DFT results

(0001) face of α-quartz SiO₂ with 9.7 geminal silanols per nm², after 0.7 OH per nm² were substituted by Cl, 1.44 nm² cell
functional: r2SCAN+rVV10
highest occupied level of the slab (relative to vacuum): -8.18 eV
lowest unoccupied level of the slab (relative to vacuum): -1.89 eV

amorphous Si₃N₄ with 4.3 NH₂ and 4.3 NH per 100 Å² of surface, inhibitor layer of butanoic acid (bound by nPrCOOH + NH2* → C4H7O2* + NH3), 1.16 nm² cell, 0.9 molecules per nm²
functional: r2SCAN+rVV10
remark: one patch of a glass that a learned potential made; the slab has a lower form
highest occupied level of the slab (relative to vacuum): -4.57 eV
lowest unoccupied level of the slab (relative to vacuum): -0.67 eV

a-InGaZnO₄ (6.9 OH/nm²), reaction O-H* + BCl3 → O-BCl2* + HCl (first ligand exchange), 1.16 nm² cell
functional: r2SCAN+rVV10
remark: one patch of a glass that a learned potential made; other bonds change too
highest occupied level of the slab (after the step, with any gaseous product gone, relative to vacuum): -5.99 eV
lowest unoccupied level of the slab (after the step, with any gaseous product gone, relative to vacuum): -4.12 eV
change in the cell's outward dipole (after the step, with any gaseous product gone, from the surface before the step): -0.08 e Å

H-covered diamond(111), reaction H* + H* → H2(g) (recombinative desorption) at two neighbouring top atoms (C-H and C-H), 0.88 nm² cell
functional: r2SCAN+rVV10
remark: its k-points omit Γ, so the gap may be too wide
highest occupied level of the slab (before the step, relative to vacuum): -3.99 eV
lowest unoccupied level of the slab (before the step, relative to vacuum): -0.60 eV
highest occupied level of the slab (after the step, with any gaseous product gone, relative to vacuum): -4.00 eV

Si(100)-2×1 saturated with coadsorbed OH and H (one pair per dimer, all OH on one side of the row), reaction O-H* + SiH2Cl2 → O-SiH2Cl* + HCl (first ligand exchange), 1.18 nm² cell
functional: r2SCAN+rVV10
remark: its k-points omit Γ, so the gap may be too wide
highest occupied level of the slab (before the step, relative to vacuum): -4.94 eV
lowest unoccupied level of the slab (before the step, relative to vacuum): -3.39 eV
highest occupied level of the slab (after the step, with any gaseous product gone, relative to vacuum): -4.99 eV

(001) surface of hydroxylated monoclinic HfO₂, 7.6 bridging OH groups per nm², following adsorption of 3.8 HCl per nm², 1.05 nm² cell
functional: r2SCAN+rVV10
highest occupied level of the slab (relative to vacuum): -7.97 eV
lowest unoccupied level of the slab (relative to vacuum): -3.49 eV

Si₀.₅Ge₀.₅(100) fully covered by OH–Si–Ge–H dimers, with the adsorbates on alternating sides of the row, etch step (*Ge)(*GeH)(*Si)Si(OH) + H2O(g) + H2O(g) → (*GeH)(*Si)Si(OH)2 + *GeH + H2O(g) (H2O breaking the Si-Ge back bond, with a second H2O as the proton's relay), at the Si that starts bonded to O at 1.66, Si at 2.36, Ge at 2.39 and Ge at 2.47 Å, whose 2.39 Å bond breaks, 1.22 nm² cell
functional: r2SCAN+rVV10
remark: its k-points omit Γ, so the gap may be too wide; one random arrangement of the alloy
highest occupied level of the slab (before the step, relative to vacuum): -4.72 eV
lowest unoccupied level of the slab (before the step, relative to vacuum): -3.24 eV
highest occupied level of the slab (after the step, with any gaseous product gone, relative to vacuum): -4.73 eV

bare Ge(100) slab with p(2×2) buckled dimer rows, 1.28 nm² cell
functional: HSE06//r2SCAN+rVV10
highest occupied level of the slab (relative to vacuum): -5.07 eV
lowest unoccupied level of the slab (relative to vacuum): -4.41 eV

bare amorphous Al2O3, etch step HCl(g) → Cl (on 1 Al) + H (on 1 O) (HCl splitting its H-Cl bond, starting over Al and O), 1.11 nm² cell
functional: r2SCAN+rVV10
remark: one patch of a glass that a learned potential made
highest occupied level of the slab (before the step, relative to vacuum): -7.20 eV
lowest unoccupied level of the slab (before the step, relative to vacuum): -2.90 eV
change in the cell's outward dipole (with the products adsorbed, from the surface before the step): -0.09 e Å

hydroxylated wurtzite ZnO(0001), with 5.6 bridging OH per nm², 1.08 nm² cell
functional: HSE06//r2SCAN+rVV10
remark: the polar slab has an unscreened field
highest occupied level of the slab (relative to vacuum): -5.00 eV
lowest unoccupied level of the slab (relative to vacuum): -2.15 eV